* aqueous [Bi(C3H4N2)2(H2O)6]³⁺, distorted dodecahedral, singlet, ligand bound by 2 ring N, protonated at ring N ×2; ligand, in any protonation state: pyrazole: ωB97M-V/SMD//B3LYP-D4 with no outer waters lowest Wiberg bond order from Bi to the ligand's ring N 0.42, highest Wiberg bond order from Bi to the ligand's ring N 0.43, lowest Bi–OH2 Wiberg bond index 0.15, greatest Bi–Ow Wiberg index among the water ligands 0.25